When a surface Al atom (bonded to 9 Al, and to B of the adsorbate; 0.2 Å above the adsorbate-free surface's top heavy atom) beside intact adsorbed BCl3 on bare Al(111) (coverage 0.91 per nm²) is calculated with PBEsol ΔSCF on r2SCAN+rVV10 geometries (remark: its lab check passed, but had no case like this), the core-level Al 2p3/2 binding energy (from the Fermi level, calibrated to one measured line) is 72.47 eV and the core-level Al 2p3/2 binding-energy shift (relative to the substrate's own line) is -0.17 eV.
We ran r²SCAN on a Zn atom (bonded to 4 O; 2.40 Å from the defect) at an O vacancy (charge +2; the missing O was bonded to 1 In, 1 Ga and 1 Zn; nearest metals In at 2.3 Å, Zn at 2.4 Å, Ga at 2.8 Å, In at 3.1 Å and Ga at 3.4 Å) in low-density a-InGaZnO$_4$ model with ρ = 5.24 g·cm⁻³ (remark: such values missed their lab check; a learned potential made the glass) and found that its quadrupole coupling C_Q of ⁶⁷Zn is 40.1 MHz and its field-gradient asymmetry η is 0.67.